HfZrS4 (space group P21/m) / PBEsol / mean Zr-site bond distance (CN = 7) 2.611 angstrom
Zr7NiSi8 (space group Pm) / r2SCAN / mean Zr-site bond distance (CN = 7) 2.787 angstrom